monoclinic Fe3Co7 in C2/m, W at infinite dilution / r²SCAN / tungsten heat of solution 1.18 eV / tungsten solution energy E_sol at saturation 1.18 eV / ΔV_rel(W) 4.9 Å^3
chalcopyrite ZnGeAs2 in I-42d, neutral Zn vacancy / r2SCAN+rVV10 with the RPA's correction / RPA-corrected E_f(V_Zn) 2.15 eV